DFT results

NbWV2O8 in P2/m, +2% uniaxial strain along [100] / DFT (PBE) / magnetization M 0.3 μB per atom
NiO in Fm-3m, -1.5% biaxial strain in the (001) plane / rev-vdW-DF2 (remark: not the ground state) / magnetization M 0.5 μB per atom
CrTiNbN3 in P-3m1 / DFT-LDA / magnetization M 0.3 μB per atom
V2STe2 in P-6m2 / DFT (PBEsol) / magnetization M 0.2 μB per atom
Mn2CoNi in P2/m / WC (remark: not the ground state) / magnetization M 1.5 μB per atom
ZrFe6Ge6 in P6/mmm, -2.4% biaxial strain in the (11-20) plane / r2SCAN meta-GGA / magnetization M 1.1 μB per atom
Ru7Co in Pmmm / DFT (PBE) / magnetization M 0.1 μB per atom
Ir3VO8 in Cmmm / revTPSS / magnetization M 0.1 μB per atom
MnFePd6 in P4/mmm / rSCAN / magnetization M 1.2 μB per atom
CuVSSe in Pmm2, -1% isotropic strain within the (001) plane / DFT-LDA / magnetization M 0.5 μB per atom
CoZnOTe in P3m1 / SCAN / magnetization M 0.6 μB per atom
ZnV2O4 in I41/amd, uniaxial ε_[110] = +2.4%, ε⊥ = 0 / DFT (PBE) / magnetization M 0.0 μB per atom
TiHf2NbO8 in Cmmm / DFT (PBEsol) / magnetization M 0.1 μB per atom
Fe2IrNi3B6 in Amm2 / DFT (PBE) / magnetization M 0.2 μB per atom
VNbO4 in Cmmm, +1% isotropic strain within the (001) plane / MS2 / magnetization M 0.3 μB per atom
RuNbO4 in Cmmm / r2SCAN meta-GGA / magnetization M 0.2 μB per atom